Computed values

According to DFT-r2SCAN, orthorhombic Y6Rh4Zn5Au (Amm2, #38) (remark: doubtful) has an enthalpy of mixing ΔH_mix from the P-62m end members Y3Rh2Au3 and Y3Rh2Zn3 of -4.133 meV/atom.